Crystal & Space group & Functional & Heat of formation [eV/atom] \\
\hline
Li2CuPdF6 & P1 & r²SCAN & -2.21 \\